compound & system & method & remark & result \\
\hline
Si at the fcc Ir Σ7 (321)[-111] symmetric tilt GB & one Ir atom replaced by solute per 0.83 nm² of GB, 2.0 Å from the boundary plane & r²SCAN & this method missed its lab check & dopant or impurity segregation energy, bulk Ir substitutional site as zero (negative if trapped) -0.12 eV \\
interfacial F at coincident Ir(111)/TiN(001) & A = 1.02 nm² per solute, coincidence lattice of 16:11 surface meshes, azimuthal rotation 4.3°, TiN strained by 3.6% and 0.3% & r²SCAN & not checked against measurements; an idealized interface, with no sites tried inside the TiN & energy change on moving the solute from a substitutional site in bulk Ir to the most stable segregation site -2.66 eV \\